In₃AlMg₂S₈ [R3̄m, no. 166] / DFT-LDA (remark: doubtful: it includes the strain energy of another functional's geometry) / MgIn₂S₄–MgAl₂S₄ mixing energy (Fd3̄m endmembers as reference): 10.96 meV/atom